First-principles data

At the HSE06 hybrid DFT level, delta-WN (P6̄m2) (+1.8% shear, axes [11̄00] and [112̄0]) shows a mean density of states in a window of roughly ±0.2 eV centred on E_F of 0.426 states/eV per atom, an average Fermi velocity of 8.464 10⁵ m/s, an E_strained − E_unstrained of 2.669 meV/atom and a shearing stress of 4.834 GPa.